Computed values

| compound | space group | case | functional | remark | result |
|---|---|---|---|---|---|
| Th$_{2}$NAsO | P2/m, monoclinic | - | HSE06 | - | density ρ 9.582 g/cm³; average nearest-neighbour interatomic distance 2.505 Å |
| Ir$_{4}$HgGa$_{3}$ | P4/mmm, tetragonal | - | SCAN | - | average volume per atom 14.4 Å3/atom |
| Ti7Cr6 | R-3m | - | PBEsol | - | electronic density of states near the Fermi level (within about 0.4 eV) 1.192 states/eV per atom |
| Sc2AsTe | P63/mmc | - | MACE-MPA-0 (machine-learned potential) | - | average volume per atom 22.9 Å3/atom |
| cubic BaSrHf₂O₆ (barium strontium hafnium oxide) | Fm-3m | - | PBEsol | doubtful | hole effective mass m$_{h}$* harmonically averaged over directions 1.214 m0 |
| Mn$_{4}$Fe$_{8}$CoNi | C2, monoclinic | - | PBEsol | doubtful | net magnetic moment μ 0.43 Bohr magnetons per atom |
| Sb$_{6}$TeSe$_{3}$ | Pm, monoclinic | +3.6% biaxial strain in the (100) plane | WC | - | theoretical energy band gap 0.00 eV |
| Tl2YBiS4 | Cmmm | P2/m order with 62% unlike pairs | r²SCAN | - | theoretical energy band gap 0.00 eV |
| Au$_{7}$Al$_{3}$ | C2/m, monoclinic | - | PBEsol | - | average volume per atom 16.5 Å3/atom |
| MnCo$_{5}$P | P4/mmm, tetragonal | - | MACE-MPA-0 (machine-learned potential) | - | incompressibility 173 GPa |
| Zr$_{6}$FeZn$_{5}$ | Immm, orthorhombic | - | SevenNet-l3i5 (machine-learned potential) | - | average volume per atom 18.3 Å3/atom |
| zirconium(IV) selenide | R$\bar{3}$m, rhombohedral | - | r2SCAN+D3(BJ) | - | formation energy from the elements -1.57 eV atom⁻¹ |